{"compound": "unsupported (100) slab of rutile TiO2 (space group P42/mnm) containing 6 cation layers", "system": "double-sided adsorption, 3 HCl per side per (2×2) cell of 54 Å²", "method": "r²SCAN+rVV10", "remark": "not checked against measurements", "surface stress along the 5.90 Å cell edge (tensile positive) [N/m]": -1.71, "surface stress ⊥ 5.90 Å cell edge (+ tensile, − compressive) [N/m]": -1.28, "absolute in-plane shear surface stress parallel to the 5.90 Å cell edge [N/m]": 0.00}